Computed values

α-cristobalite SiO₂(101) with a single-silanol density of 4.9 nm⁻², band of the bend of CH bonded to two C and Ru (mixed with the Si-O stretch of OH bonded to Ru and Si; the 5th highest in wavenumber of 5 such; 6 modes per cell) at the reacting site after the step O-H* + RuCp2 → O-Ru(C5H5)* + CpH, 1.6 nm² cell / GGA-PBEsol (remark: not checked against measurements; the product may have lower forms; rough, from few k-points) / IIR per cell (in-plane, x + y) 180 km/mol